Calculated properties

## monoclinic hafnium oxide, Lu incorporated on the Hf sublattice neighboring Zr incorporated on the Hf sublattice, charge +1, spin 1, about C1 symmetry, nucleus: Hf with 7 O at 2.04 to 2.20 Å, 2.11 Å from the atom with the most spin
HSE06 hybrid DFT results
remark: the isotropic part lacks core polarization
¹⁷⁷Hf A-tensor eigenvalue of smallest magnitude: -9.16 MHz
¹⁷⁷Hf principal hyperfine coupling constant (middle by magnitude): -9.88 MHz
largest-magnitude principal value of the ¹⁷⁷Hf hyperfine tensor: -10.6 MHz